Calculated properties

MgCo (space group Fd-3m), transition: Curie
functional: r²SCAN linear response
MFA Curie temperature from linear-response J_ij: 1560 K
θ_CW (linear response): 1560 K
spin-wave bandwidth (linear response): 905 meV

LuFe2CrO6 (space group P1), transition: Curie
functional: r²SCAN linear response
MFA Curie temperature from linear-response J_ij: 1118 K